Task: estimate the r²SCAN on r²SCAN+rVV10 geometries result for a surface Hf atom (bonded to 6 O, and to Cl of the adsorbate; 0.9 Å below the adsorbate-free surface's top heavy atom) beside the adsorbed product of the step MoO2Cl2 → MoO2Cl* + Cl* on clean (-111)-oriented monoclinic HfO2 surface (adsorbed at an areal density of 0.76/nm²) (remark: the product may have lower forms).
Answer: Bader charge of Hf (ground state) 2.65 e and Bader charge of Hf (with the core hole, counting its charge) 2.77 e